{"compound": "Co23B6", "space_group": "Fm-3m", "system": "Al substituting for Co (next to 12 Co), 1 in 23", "method": "PBEsol+DMFT", "largest long-lived d-shell local moment in the paramagnetic state [μ_B]": 1.032, "largest instantaneous d-shell magnetic moment [μ_B]": 1.708}